| compound | symmetry | functional | remark | formation enthalpy [eV atom⁻¹] | experiment |
|---|---|---|---|---|---|
| PtNiCu2Al6 | Cm | PBEsol | - | -0.52 | - |
| ZnHg2SSe2 | Cmc21 | LDA | doubtful: it includes the strain energy of another functional's geometry | -0.40 | - |
| HgAlSCl | P3m1 | MACE-MPA-0 (machine-learned potential) | - | -0.99 | - |
| BaCu4P2 | C2/m | r²SCAN+SOC | - | -0.49 | - |
| La$_{8}$Ag$_{2}$Al | C2/m | HSE06 | doubtful: it includes the strain energy of another functional's geometry | -0.18 | - |
| Cd5SSe2Te2 | Cm | PET-MAD-S 1.6 (machine-learned potential) | - | -0.69 | - |
| ScMo$_{2}$Al$_{4}$ | I4/mmm | SG4 | doubtful: it includes the strain energy of another functional's geometry | -0.36 | - |
| TiPd$_{3}$Zn$_{2}$ | P4/mmm | HSE06 | doubtful: it includes the strain energy of another functional's geometry | -0.71 | - |
| PdSe | P4$_{2}$/mmc | HSE06 | doubtful: it includes the strain energy of another functional's geometry | -0.52 | - |
| Ni$_{12}$AlSi$_{3}$ | P4/mmm | SevenNet-l3i5 (machine-learned potential) | - | -0.46 | - |
| CaPdPtAu$_{4}$ | I$\bar{4}$m2 | r²SCAN+SOC | - | -0.43 | - |
| Cu$_{3}$Sn | Pm$\bar{3}$m | MS-B86bl | doubtful: it includes the strain energy of another functional's geometry | 0.00 | Cu3Sn (phase not stated): formation enthalpy -8 kcal/mol |